Within r2SCAN meta-GGA, fcc Rh Σ3(111)[1$\bar{1}$0] symmetrical tilt grain boundary with W solute (one solute atom per 0.75 nm²) (remark: this method missed its lab check) is found to have a lowest segregation energy, referenced to a substitutional site in bulk Rh (negative values favour segregation) of -0.06 eV.